DFT results

Within r²SCAN, Ca2Pd4InSn (P-3m1) is found to have an enthalpy of formation of -0.74 eV/atom.